Calculated properties

formula, symmetry, method, bulk modulus [GPa]
RbZnScBr6, "P312, no. 149", HSE06, 15